Simulation summary

zinc blende AlN with Cr on 50% of the cation sites, stress-free, one quasi-random Al24Cr24N48 cell by r2SCAN+rVV10 (remark: an electronic state is unsure) → volume per cation site 21.50 Å³, M_tot per cell (spin only, FM start) 67.5 μB
BuSH adsorbed on Si0.5Ge0.5(100)-(2×1), with one H on each dimer atom, coverage 0.82 per nm², intact by r2SCAN+rVV10 (remark: not checked against measurements; one random arrangement of the alloy) → adsorption energy (negative if bound) -0.40 eV